Formula, Space group, Case, measured, Theory, Remark, m_e* [m₀]
marcasite-type RuP2, Pnnm, -, -, PBE, -, 0.71
WMoO6, P4mm, -, -, rSCAN, doubtful, 0.25
Al3PAs2, P3m1, -, -, PBEsol+D3, -, 0.35
WMo3S3Te5, Pm, -, -, vdW-DF, -, 0.74
rubidium aluminate (RbAlO2), Fd-3m, -, -, PBE, -, 0.39
GaAl2N3, Cmc21, +1.5% shear strain between [010] and [100], -, PBEsol, -, 0.28
PZT 50/50 (Pb2ZrTiO6), Amm2, -, -, r²SCAN, doubtful, 1.04
MgZnSe2, Fd-3m, -, -, GLLB-SC, -, 0.25
CsKPdF6, F-43m, -, -, LDA, -, 2.10
Ga4Se3S, P3m1, "ε_biax = -4.5% in the (0001) plane, all other strains zero", -, LDA, -, 0.40
Li2TaAsO6, R-3, -, -, LDA+U, -, 0.69
ScInN2, Cmmm, -, -, r²SCAN, -, 0.20
Ge4NF4Cl, Cm, -, -, rVV10, -, 0.60
Zn5S4Se, R3m, -2.25% uniaxial strain parallel to [11-20], -, PBE+D3(BJ), -, 0.16
YInN2, P21/m, -, -, LDA, -, 0.13
ZrTiCl8, P2, -, -, GLLB-SC, doubtful, 6.94
perovskite potassium trifluorozincate, -, -1% uniaxial strain parallel to [001], -, PBE, -, 0.45
InAl3O6, R3, -, -, PBEsol, -, 0.36
K5AuPSb, P63mc, -, -, LDA, -, 0.26
beta-quartz silicon dioxide, -, -0.75% isotropic strain within the (10-10) plane, "SiO2 (amorphous): electron mass 0.5 m_e (film, tunnelling effective mass, thermally grown thin oxide, Fowler-Nordheim tunnelling)", PBE, -, 0.53
Ge5SiN8, R-3m, -, -, r2SCAN+rVV10, -, 0.38
GeSi9, R3m, -, -, WC, -, 0.26
Al3InSb2As2, Pmm2, -, -, SCAN, -, 0.11
HfZr2TiO8, C2/m, -, -, PBE, -, 1.12